compound	system	functional	remark	result
the reaction SiH2I2* → SiHI2* + H* on Si-terminated TaSi2(10-12) precovered with 7.9 CH3 per nm²	1.53 nm² cell	rev-vdW-DF2	the layer has a lower arrangement that the search missed; the surface itself rearranges; the saddle is mainly another motion than the bond's breaking	Si-H distance in the transition state (breaking bond) 1.59 Å; magnitude of the transition state's imaginary frequency (rigid slab) 146 cm-1; net Bader charge on the adsorbate in the transition state -0.18 e; zero-point correction to the forward barrier -0.07 eV
splitting of surface-bound SiH3CH3 into surface-bound SiH2CH3 and one hydrogen adatom on the Si termination of C54-TiSi2(111) precovered with CH3CH(CH3)O at an areal density of 4.4 nm⁻²	surface cell area 1.36 nm²	rev-vdW-DF2	the layer has a lower arrangement that the search missed; the saddle has no imaginary mode on a rigid slab; the surface itself rearranges; counts from the reactant's rearranged layer; the top may be too high, as its layer is in a higher form than the reactant's; the search may have missed a lower arrangement of the layer; a reactant or product has no intact minimum	Si-H distance in the transition state (breaking bond) 1.62 Å; net Bader charge on the adsorbate in the transition state -0.21 e; zero-point correction to the forward barrier 0.02 eV